Relaxed structures from a DFT study of the etch step HBr(g) → Br (on 1 Ga) + H (on 1 P) (HBr splitting its H-Br bond, starting over Ga and P) on bare GaP(110)

They can include metastable forms and reference structures, such as a clean host or a free molecule. Learned potentials proposed many of the starting structures, and made any amorphous part.

A slab (BrGa30HP30), relaxed in r2SCAN+rVV10 with the first 24 atoms held:
62
Lattice="11.5331 0 0 0 10.8735 0 0 0 25" pbc="T T F"
P 1.923 1.507 6
P 5.767 1.509 6
P 9.61 1.507 6
P 1.922 6.945 6.001
P 5.767 6.945 6
P 9.611 6.945 6.001
Ga 0 0.376 6.609
Ga 3.845 0.375 6.609
Ga 7.688 0.375 6.609
Ga 0 5.812 6.609
Ga 3.845 5.813 6.609
Ga 7.689 5.813 6.609
Ga 1.923 2.694 8.055
Ga 5.767 2.695 8.055
Ga 9.611 2.694 8.055
P 0 4.058 8.123
P 3.844 4.06 8.124
P 7.689 4.06 8.124
Ga 1.922 8.131 8.055
Ga 5.767 8.131 8.055
Ga 9.611 8.131 8.055
P 0 9.496 8.125
P 3.844 9.496 8.125
P 7.689 9.496 8.125
Ga 0.001 0 10.048
Ga 7.688 0 10.049
P 1.922 1.38 10.044
P 5.767 1.379 10.047
P 9.612 1.379 10.046
Ga 3.845 5.439 10.045
Ga 7.688 5.439 10.046
Ga 11.529 5.442 10.042
P 1.921 6.817 10.045
P 5.766 6.819 10.046
P 9.608 6.821 10.047
Ga 3.844 0 10.052
Ga 1.915 2.694 12.03
Ga 5.766 2.685 12.042
Ga 9.612 2.697 12.032
P 3.844 4.048 11.958
P -0.001 4.064 11.961
P 7.687 4.053 11.961
Ga 1.928 8.134 12.03
Ga 5.762 8.133 12.037
Ga 9.612 8.136 12.037
P 0.002 9.498 11.976
P 3.843 9.5 11.97
P 7.686 9.496 11.975
Ga 7.683 0.376 13.493
Ga 11.531 0.384 13.491
Ga -0.001 5.81 13.484
Ga 3.856 5.794 13.474
Ga 7.7 5.801 13.477
Ga 3.827 0.304 13.585
P 1.912 1.529 14.078
P 5.759 1.504 14.092
P 9.606 1.513 14.091
P 1.936 6.931 14.083
P 5.775 6.925 14.086
P 9.613 6.944 14.094
Br 3.691 9.606 15.969
H 4.142 10.774 16.658

A slab (BrGa30HP30), relaxed in r2SCAN+rVV10 with the first 24 atoms held:
62
Lattice="11.5331 0 0 0 10.8735 0 0 0 25" pbc="T T F"
P 1.923 1.507 6
P 5.767 1.509 6
P 9.61 1.507 6
P 1.922 6.945 6.001
P 5.767 6.945 6
P 9.611 6.945 6.001
Ga 0 0.376 6.609
Ga 3.845 0.375 6.609
Ga 7.688 0.375 6.609
Ga 0 5.812 6.609
Ga 3.845 5.813 6.609
Ga 7.689 5.813 6.609
Ga 1.923 2.694 8.055
Ga 5.767 2.695 8.055
Ga 9.611 2.694 8.055
P 0 4.058 8.123
P 3.844 4.06 8.124
P 7.689 4.06 8.124
Ga 1.922 8.131 8.055
Ga 5.767 8.131 8.055
Ga 9.611 8.131 8.055
P 0 9.496 8.125
P 3.844 9.496 8.125
P 7.689 9.496 8.125
P 1.917 1.372 10.037
P 5.761 1.38 10.043
P 9.616 1.365 10.038
Ga 0.005 5.438 10.047
Ga 3.828 5.443 10.039
Ga 7.706 5.451 10.032
P 5.766 6.805 10.029
Ga 7.685 0.001 10.057
P 1.919 6.829 10.057
P 9.619 6.829 10.053
Ga 0.005 10.858 10.06
Ga 3.838 10.868 10.067
P 0.009 4.04 11.949
P 3.83 4.025 11.933
P 7.695 4.027 11.914
Ga 5.734 8.22 11.918
Ga 9.627 2.669 12.021
Ga 9.612 8.149 12.04
Ga 1.95 8.154 12.048
P 0.008 9.504 12.011
P 7.69 9.518 12.009
P 3.833 9.562 12.014
Ga 1.919 2.632 12.054
Ga 5.76 2.656 12.056
Ga 0.034 0.404 13.538
Ga 7.669 0.429 13.531
Ga 3.645 5.7 13.484
Ga 7.867 5.695 13.464
Ga 0.001 5.77 13.476
P 5.762 6.692 13.788
Ga 3.872 0.169 13.89
P 1.946 1.525 14.109
P 9.621 1.53 14.091
P 5.767 1.562 14.102
P 9.64 6.948 14.123
P 1.871 6.955 14.137
H 5.748 7.571 14.896
Br 4.008 9.586 15.76
